PBEsol ΔSCF on r2SCAN+rVV10 geometries run on bare Ta(110) surface, Mg atom (in C10H8Mg; bonded to 7 C, and to 3 Ta of the surface) of reacted MgCp2 (split into C10H8Mg (on Ta) and 2 × H (on Ta)), coverage 0.81 per nm² (remark: its lab check passed, but had no case like this; its calibration, in a metal, may not carry over; other products may be lower) finished: EB(Mg 2p3/2) (EF = 0, calibrated to one experimental line) = 50.26 eV
HSE06 ΔSCF on r2SCAN+rVV10 geometries run on Ge(100)-2×1 surface saturated with H–Ge–Ge–OH dimers, all oriented the same way within a row, Mg atom (in C5H5Mg; bonded to 5 C, and to 2 O of the surface) of the adsorbed product of the step O-H* + MgCp2 → O-Mg(C5H5)* + CpH, coverage 0.78 per nm² (remark: its lab check passed, but had no case like this; its calibration, in a metal, may not carry over; the product may have lower forms) finished: Mg 2p3/2 binding energy (referenced to the vacuum level of the adsorbate-free surface, calibrated to one measured line) = 55.15 eV